{"formula": "Mg5HgO6", "sg": "P-6m2", "xc": "PBE0-1/3", "k at 589 nm": 0.000, "index of refraction n for 193 nm light": 1.753, "k at 193 nm": 0.196}